Calculated properties

stannite Cu2CdSnS4 in I-42m, on the lattice of Cu2ZnSnS4 by DFT (PBE) => average distance from each atom to its closest neighbor 2.324 Å, mean distance d_avg of the 4 nearest atoms from the Cd site 2.513 Å
AlB5P6 in Amm2 by DFT-LDA => density of states N(E) averaged over approximately EF ± 0.4 eV 0.068 states/eV per atom
beta-CoAl, uniaxial [001] strain of +1.5% by PET-MAD-S 1.6 (machine-learned potential) => volume per atom 11 Å³ per atom
NaScHf₂O₆ in Pmm2, #25 by DFT (PBE) (remark: doubtful) => electron effective mass 0.91 m_0
ordered W₀.₂₅Mo₀.₇₅Se₀.₇₅Te₁.₂₅ in P3m1, #156, +1.12% [11̄00]/[0001] shear strain by DFT-LDA => calculated bandgap energy 0.4 eV
ordered InAs₀.₅Sb₀.₅ in P4̄m2, #115 by PET-OMat-S (machine-learned potential) => volume per atom 33 Å³ per atom
CdAs2 in I4122 by DFT (PBEsol) => calculated bandgap energy 0.3 eV [expt.: band gap = 1.0 eV (tetragonal)]
Lu₂Si₂O₇ in Fd3̄m, #227, uniaxial [110] strain of -1% by r2SCAN meta-GGA (remark: doubtful) => electron effective mass 1.79 m_0
SnReSe₄ in P3m1, #156 by rev-vdW-DF2 => E_f -0.1 eV per atom
ordered Ge₀.₃₇₅Si₀.₆₂₅ in Cmm2, #35, uniaxial [010] strain of +1.6% by r2SCAN meta-GGA => minimum optical phonon frequency ω_min at the Γ point (imaginary modes negative) 99.43 cm-1
ordered Cd₀.₈₇₅Hg₀.₁₂₅S in Cm, #8, (010)-plane biaxial strain: -2% by DFT (PBEsol) => first-shell Hg bond distance (max.) 2.539 Å, εzz (z normal to the (010) plane) 2.405 %
InSbSe₂Te in R3m, #160 by LAK => calculated bandgap energy 0.6 eV